Ga5 O12 Sc3 (Ia-3d, cubic), Fe_i center / r²SCAN, against HSE06's band edges / donor level below the CBM: 1.27 eV / min(E_T − E_V, E_C − E_T) for the deepest defect level: 2.17 eV
Cd4 S3 Se1 (Pmn21, orthorhombic), F_i center / r²SCAN+rVV10 / volume occupied by a single inserted F atom: 0.0 Å3 / net cell magnetic moment change ΔM for one added F atom: 0.00 μB